According to DFT (r2SCAN), Co7Ni2Al (space group P4/mmm) has an energy of formation of -0.11 eV per atom.